Computed values

| Formula | Symmetry | Method | Remark | E_form [eV/atom] | observed |
|---|---|---|---|---|---|
| intermetallic Mg4TiIn | #38 | vdW-DF | doubtful: it includes the strain energy of another functional's geometry | 0.1 | - |
| cesium nickel telluride Cs2Ni3Te4 | #69 | TM | doubtful: it includes the strain energy of another functional's geometry | -0.5 | - |
| lithium cyanide | #62 | r²SCAN | - | -0.4 | formation enthalpy -121 kJ/mol |
| Sc5GeS4 | #87 | r²SCAN+D3(BJ)-ATM | - | -2.0 | - |
| intermetallic Pt2Au2Cu3 | #2 | MACE-MPA-0 (machine-learned potential) | - | -0.1 | - |
| intermetallic Ti2Rh | #139 | r²SCAN+D3(BJ)-ATM | - | -0.7 | - |
| TiSe3 | P21/m | SCAN+rVV10 | doubtful: it includes the strain energy of another functional's geometry | -0.9 | - |
| YbPd2Si | Pnma | HSE | doubtful: it includes the strain energy of another functional's geometry | -0.9 | - |